First-principles data

Compound, Space group, System, Theory, Result
CsYBe4N4, P4/nbm, (001) facet, r2SCAN+rVV10, surface energy 0.48 J/m2
Li4Re4O8BrF15, Pm, -, r2SCAN+rVV10, heat of formation -2.35 eV atom⁻¹
SrHgCdF6, P3m1, "element: F, temperature: 800, vacancies: 0", "PET-MAD, by classical dynamics", "log₁₀ Dtr of F in the defect-free crystal at 800 K (uMLIP-MD, value or upper bound) -5.77 cm²/s; universal-MLIP MD log₁₀(σ) for F ion conduction in the defect-free lattice at T = 800 K (value or upper bound) -0.45 S/cm"
Sr center in 4-nm-thick Al2Ga15In19N36, -, -, VASP (PBE+U), transition level referenced to the VBM 0.8068 eV; decimal logarithm of the non-radiative Shockley–Read–Hall lifetime -8.91 s; η_IQE at 1000 A cm⁻² 12.4 %
YMgSi, I4/mmm, -, r2SCAN, calculated Eg 0.00 eV
HS-Si-Si(CH2)-CH3 dimer configuration at ε = +2%, -, -, "VASP (PBE, half hole)", right-atom Si 2p BE shift 0.03 eV
LuAuBi, F-43m, -, r2SCAN+rVV10, density ρ 12.34 g/cm³; ΔE vs. competing phases 217 meV/atom; cohesive energy Ec 4.20 eV atom⁻¹; density of states at the Fermi level 0.57 per eV per atom
MgMoO3, C2/m, -, HSE06 with spin-orbit coupling, difference between the direct and fundamental band gaps (HSE06+SOC) 0.03 eV; HSE06 band gap reduction due to spin-orbit coupling 0.00 eV